DFT results

Compound; Symmetry; Method; Result
AgTcO4; Pmn21; PBEsol; D_calc 4.94 g/cm3
GeAsP; Pmc2₁; optB86b-vdW; D_calc 4.19 g/cm3
Al₂Pt₂Sr; P4/nmm; r2SCAN; "D_calc 8.94 g/cm3; decomposition energy ΔE_d (compound minus competing phases) 11 meV/atom; cohesion energy 5.13 eV atom⁻¹; N(E_F) 0.47 per eV per atom"
C11b CuZr₂; -; rev-vdW-DF2; "D_calc 7.12 g/cm3; decomposition energy ΔE_d (compound minus competing phases) -25 meV/atom; N(E_F) 0.57 per eV per atom"
CaPd3Tl2; P6mm; r2SCAN; "D_calc 9.92 g/cm3; decomposition energy ΔE_d (compound minus competing phases) -15 meV/atom; cohesion energy 3.56 eV atom⁻¹; N(E_F) 0.24 per eV per atom"
YI; R3̄m; r²SCAN+rVV10; "D_calc 5.06 g/cm3; decomposition energy ΔE_d (compound minus competing phases) 23 meV/atom; cohesion energy 3.99 eV atom⁻¹; N(E_F) 0.56 per eV per atom"
PbAgBa; P6̄m2; r2SCAN; "D_calc 7.80 g/cm3; decomposition energy ΔE_d (compound minus competing phases) 25 meV/atom; cohesion energy 3.08 eV atom⁻¹; N(E_F) 0.34 per eV per atom"
RaLiP; P6₃/mmc; r2SCAN; "D_calc 5.29 g/cm3; decomposition energy ΔE_d (compound minus competing phases) -27 meV/atom; cohesion energy 3.13 eV atom⁻¹"
Cd₂HgZrLi₂; P4/mmm; r2SCAN; "D_calc 7.78 g/cm3; decomposition energy ΔE_d (compound minus competing phases) 21 meV/atom; cohesion energy 2.15 eV atom⁻¹; N(E_F) 0.51 per eV per atom"
Be₂SrN₂; I4/mcm; r2SCAN; "D_calc 3.75 g/cm3; decomposition energy ΔE_d (compound minus competing phases) -122 meV/atom; cohesion energy 5.02 eV atom⁻¹"
MgRb₂GeCl₆; Amm2; r²SCAN+rVV10; "D_calc 2.99 g/cm3; cohesion energy 3.44 eV atom⁻¹"
IrNiLa₂C₄; Pmm2; r²SCAN+rVV10; "D_calc 8.32 g/cm3; decomposition energy ΔE_d (compound minus competing phases) 3 meV/atom; cohesion energy 6.86 eV atom⁻¹; N(E_F) 0.28 per eV per atom"
SrBa₂TeO₆; R3̄; r²SCAN+rVV10; "D_calc 6.19 g/cm3; decomposition energy ΔE_d (compound minus competing phases) -58 meV/atom; cohesion energy 5.24 eV atom⁻¹"
TiBeB; Imma; r²SCAN+rVV10; "D_calc 3.83 g/cm3; decomposition energy ΔE_d (compound minus competing phases) 40 meV/atom; cohesion energy 5.69 eV atom⁻¹; N(E_F) 0.31 per eV per atom"
Pt₂CaNaP₂; P6̄m2; PBEsol; "D_calc 7.26 g/cm3; N(E_F) 0.55 per eV per atom"
DySbOSe2; Pmn21; r2SCAN; "D_calc 6.64 g/cm3; decomposition energy ΔE_d (compound minus competing phases) 25 meV/atom"
AlLuF₆; P2₁/c; r2SCAN; "D_calc 4.56 g/cm3; decomposition energy ΔE_d (compound minus competing phases) 29 meV/atom; cohesion energy 5.75 eV atom⁻¹"
Ru₂KP₂; I4/mmm; r2SCAN; "D_calc 4.98 g/cm3; decomposition energy ΔE_d (compound minus competing phases) -82 meV/atom; cohesion energy 4.78 eV atom⁻¹; N(E_F) 0.43 per eV per atom"
Ga4SnS4; Pa-3; r²SCAN+rVV10; "D_calc 4.40 g/cm3; decomposition energy ΔE_d (compound minus competing phases) -3 meV/atom; cohesion energy 3.79 eV atom⁻¹"
OsV₁₄Sb; R3̄m; r2SCAN; "D_calc 7.77 g/cm3; cohesion energy 4.92 eV atom⁻¹; N(E_F) 0.971 per eV per atom"
Nb12Ge3Sb; Fm-3; r2SCAN; "D_calc 8.67 g/cm3; decomposition energy ΔE_d (compound minus competing phases) 41 meV/atom; cohesion energy 6.05 eV atom⁻¹; N(E_F) 1.18 per eV per atom"
AuSb9; R3m; r2SCAN; "D_calc 7.42 g/cm3; cohesion energy 2.59 eV atom⁻¹; N(E_F) 0.469 per eV per atom"
LiCa3C4; Immm; r2SCAN; "D_calc 2.30 g/cm3; decomposition energy ΔE_d (compound minus competing phases) 140 meV/atom; cohesion energy 4.88 eV atom⁻¹; N(E_F) 0.44 per eV per atom"
ZrCsIBr₆; P1̄; r²SCAN+rVV10; "D_calc 4.34 g/cm3; decomposition energy ΔE_d (compound minus competing phases) 61 meV/atom; cohesion energy 3.26 eV atom⁻¹"